Computed values

HSE06 on r2SCAN+rVV10 geometries gives tetragonal (P42/nmc) ZrO2 with Y on 6.25% of the cation sites, Ge on 3.12% of the cation sites and compensating vacancies on 1.56% of the O sites (stress-free, one quasi-random Zr29Y2GeO63 cell) (remark: the same calculation in r2SCAN+rVV10 missed its lab check) an energy relative to the polar Pca21 phase of -19.2 meV per formula unit. a collision-limit estimate on ωB97M(2)//PBE0-D3(BJ) gives the gas-phase reaction In(thd) → In + thd (thd: 2,2,6,6-tetramethyl-3,5-heptanedionato) (remark: not checked against measurements; spin-orbit coupling is treated only roughly) a log10 of an upper bound on the high-pressure rate constant in s⁻¹ (200 °C) of -25.1, a log10 of an upper bound on the high-pressure rate constant in s⁻¹ (300 °C) of -17.6 and a log10 of an upper bound on the high-pressure rate constant in s⁻¹ (400 °C) of -12.3.